Li5Se (P-62m) was studied in DFT (PBEsol), where its density of states N(E) averaged over approximately E<sub>F</sub> ± 0.2 eV equals 0.373 states/eV per atom, its elastic stiffness c11 equals 16.23 GPa, its elastic stiffness c12 equals 26.32 GPa, its elastic stiffness c13 equals 15.17 GPa, its elastic stiffness c33 equals 48.12 GPa and its elastic stiffness c44 equals 25.53 GPa.
Hf3 Ni1 (P4/mmm) was studied in hybrid DFT (HSE06), where its density of states N(E) averaged over approximately E<sub>F</sub> ± 0.2 eV equals 0.885 states/eV per atom, its mean Fermi speed equals 3.090 10⁵ m/s, its Hill shear modulus equals 49.64 GPa, its Hill-averaged Young's modulus equals 130.9 GPa, its elastic stiffness c11 equals 218.4 GPa and its elastic stiffness c12 equals 59.81 GPa.
Within r²SCAN-L, Ti4AgAl3 (I4/mmm) is found to have a density of states N(E) averaged over approximately E<sub>F</sub> ± 0.2 eV of 0.897 states/eV per atom.
Nb3 Rh1 (Fm-3m) was studied in MS2, where its density of states N(E) averaged over approximately E<sub>F</sub> ± 0.2 eV equals 0.611 states/eV per atom and its mean Fermi speed equals 3.763 10⁵ m/s.
Cd4 Mo1 (Im-3m) (using the MoIn<sub>4</sub> cell parameters) was studied in DFT (PBEsol), where its density of states N(E) averaged over approximately E<sub>F</sub> ± 0.2 eV equals 0.718 states/eV per atom, its DOS spin polarization near E<sub>F</sub> equals -43.96 % and its largest atomic spin magnetic moment equals 1.569 μ_B.
Co4 Si4 Ta1 Zr1 (Cmmm) (ε<sub>biax</sub> = +0.8% in the (001) plane) was studied in r²SCAN+SOC, where its density of states N(E) averaged over approximately E<sub>F</sub> ± 0.2 eV equals 0.413 states/eV per atom, its E<sub>strain</sub> equals 2.367 meV atom⁻¹ and its average in-plane stress (σ<sub>xx</sub> + σ<sub>yy</sub>)/2 (tensile > 0) equals 3.646 GPa.
Within mBEEF, B6 Hf2 Y1 (P6/mmm) is found to have a density of states N(E) averaged over approximately E<sub>F</sub> ± 0.2 eV of 0.149 states/eV per atom.
N1 Sc1 Zr1 (P-6m2) (ε<sub>biax</sub> = -1.5% in the (11-20) plane) was studied in r²SCAN+SOC, where its density of states N(E) averaged over approximately E<sub>F</sub> ± 0.2 eV equals 0.331 states/eV per atom, its E<sub>strain</sub> equals 6.324 meV atom⁻¹ and its average in-plane stress (σ<sub>xx</sub> + σ<sub>yy</sub>)/2 (tensile > 0) equals -4.337 GPa.